Al1 Pt2 Y1 Zn1 (space group I-4m2, no. 119) by DFT-r2SCAN → first-neighbor distance r(Pt–Al) 2.55 Å, first-neighbor distance r(Pt–Zn) 2.55 Å, first-neighbor distance r(Y–Pt) 3.07 Å